First-principles data

Fe1 P1 Se1 [P2₁/c] by WC -> calculated gap between filled and empty levels 0.175 eV
Ca1 Nb1 Rh2(110) slab [P4/mmm], 8.9-Å-thick slab by r²SCAN -> calculated band gap 0.00 eV
Cr1 O4 Pr1(110) slab [I4₁/amd], 7.7-Å-thick slab by PBEsol -> net magnetic moment 0.50 μB/atom
Bi1 Cd1 Cl6 K1 [P312] by r²SCAN -> formation energy -1.50 eV/atom
Ca1 Cu6 Sb4 [P3], neutral antimony self-interstitial (Sbᵢ), supercell size: 33 atoms, reference: pure elements by LDA (remark: doubtful: it includes the strain energy of another functional's geometry) -> formation energy 1.51 eV
Ge1 Sb1 Te1 [Pnna] by HSE06+D3(BJ) -> calculated band gap 1.18 eV
ordered Sn₀.₁₈₇₅Ge₀.₁₈₇₅Si₀.₆₂₅ [Cm], indium atom occupying a germanium lattice site (In_{Ge}) (site 1 of 3), 1/6 substitution by PBEsol -> substitution energy 0.75 eV
Bi5 Cu2 O12 [C2/m], neutral missing oxygen atom (v_{O}) (next to 1 Bi and 2 Cu), supercell size: 38 atoms, reference: pure elements by HSE06 (remark: doubtful: it includes the strain energy of another functional's geometry) -> formation energy -0.60 eV
Ni1 Pd1 Ta1 Te3 [P2₁/m] by r2SCAN+D3(BJ) -> formation energy -0.41 eV/atom
NiAl12 [Im-3], (001) surface, 3.7 Å film by HSE06 (remark: doubtful: it includes the strain energy of another functional's geometry) -> surface energy 0.99 J/m2
Ag2 Cr2 S6 Sb1(010) slab [C2/m], 16.1-Å-thick slab by TM -> ionization energy 4.95 eV
Au1 C1 Hf2 V1 [P4/mmm] by OFR2 -> density of states within about 0.4 eV of the Fermi level 0.440 states/eV per atom, spin polarisation near the Fermi level -0.34 %, largest spin moment on one atom 1.085 μB
C7 Ge1 Si8 [Amm2], nitrogen atom occupying a carbon lattice site (N_{C}) (site 1 of 4), 1/14 substitution by optB88-vdW (remark: doubtful: it includes the strain energy of another functional's geometry) -> substitution energy -0.61 eV
Br2 Cr1 [P4₂/mnm] by PBEsol (remark: doubtful: it relaxed to a cell whose proportions differ from the given one's by over 8%) -> net magnetic moment 1.33 μB/atom
ordered Cd₀.₅Zn₀.₅I₂ [P-4m2], tellurium atom occupying an iodine lattice site (Te_{I}) (next to 2 Cd), 1/16 substitution by SCAN+rVV10 -> net spin moment of the cell 1.002 μB, largest spin moment on one atom 0.445 μB
Ag4 Cd1 Ga3 Sr2 [P-4m2] by r²SCAN -> density of states within about 0.4 eV of the Fermi level 0.495 states/eV per atom
Br1 Rh1 Te1 [C2/m] by rVV10 -> bulk modulus 38 GPa
Sb2SnSe5 [P1], neutral Se vacancy (site 2 of 5), 32-atom cell by HSE06+D3(BJ) -> calculated widest gap near the Fermi level 1.974 eV, calculated gap between filled and empty levels 1.974 eV
Ba1 Mg3(10-11) slab [P6₃/mmc], 8.2-Å-thick slab by optPBE-vdW (remark: doubtful: it includes the strain energy of another functional's geometry) -> surface energy 0.47 J/m2
Bi3 S1 Te2 [P-3m1], cobalt atom occupying a bismuth lattice site (Co_{Bi}) (next to 6 Te), 1/18 substitution by r2SCAN+rVV10 (remark: doubtful) -> substitution energy 1.53 eV
Co2 Ni1 Rb2 S4 [Fmmm] by r²SCAN -> largest spin moment on one atom 1.019 μB
N4 Nb2 Ta1 Ti1 [P4mm], neutral niobium-on-titanium antisite (Nb_{Ti}), supercell size: 32 atoms, reference: pure elements by LDA (remark: doubtful: it includes the strain energy of another functional's geometry) -> formation energy 1.30 eV
Fe1 Hf3 Sn2 Zr3 [P-62m] by PBEsol -> formation energy -0.39 eV/atom
Mo2 S5 Te3 V2 [P3m1], neutral missing molybdenum atom (Va_{Mo}) (next to 6 S), 36-atom supercell by r2SCAN+rVV10 -> mean outward shift of the defect site's first shell of neighbours 0.090 Å, largest shift of a host atom 0.299 Å